Within r2SCAN, SrIrCu in Imma is found to have an Ir local moment of 0.34 Bohr magnetons.
Within r2SCAN, titanium niobium antimonide (Ti2NbSb) in P4/mmm is found to have a Ti local moment of 0.10 Bohr magnetons.
the Ti-Mn-Fe compound Ti4Mn3Fe in P4/mmm was studied in r2SCAN, where its Fe local moment equals 1.46 Bohr magnetons.
the Fe-Ni-Rh compound Fe2Ni6Rh in C2/m was studied in r2SCAN, where its Fe local moment equals 3.14 Bohr magnetons and its Rh local moment equals 0.79 Bohr magnetons.